Computed values

(10-10)-oriented Sn3SeTe2 surface (P-3m1, No. 164), thickness t = 11.4 Å by DFT (PBEsol) -> mean distance to the nearest neighbour 2.932 Å, distance between the film's outermost nuclei 10.21 Å, shortest distance between two atoms 2.804 Å
rhombohedral nickel carbide by DFT (r2SCAN) -> density of states within about 0.2 eV of the Fermi level 0.616 states/eV per atom